Computed values

crystal	symmetry	theory	atomic volume [Å3/atom]
Li₂In₂SiSe₄	Ibam, no. 72	r2SCAN+rVV10	24.8
KNbBr₆	Cm, no. 8	r2SCAN+rVV10	33.6